According to r2SCAN, N substituting for O (site 4 of 4) in Pt2PbO4 (space group P-1) (6.25% N) has a N(E) within ~0.4 eV of EF of 0.308 states/eV per atom.